Computed values

SiMeCl3 adsorbed on a free monolayer of MoS2, molecular adsorption, coverage 0.72 nm⁻²; r2SCAN+rVV10; smallest interatomic distance between non-bonded adsorbate Cl and surface S atoms 3.66 Å; largest change in Si-Cl bond length on adsorption 0.004 Å; largest change in Si-C bond length on adsorption -0.002 Å; largest change in C-H bond length on adsorption 0.000 Å